Within r²SCAN, Ni2SbTe [P-6m2] is found to have a fraction of the positive contribution to thermal expansion canceled by modes with negative Grüneisen parameters at room temperature (r2SCAN) of 0.00 % and a fully quasi-harmonic mean linear thermal expansivity at room temperature computed with r2SCAN of 15.9 10⁻⁶/K. Within r²SCAN+rVV10, Bi3GeS6 [Cmc2_1] is found to have an enthalpy of formation of -0.33 eV atom⁻¹.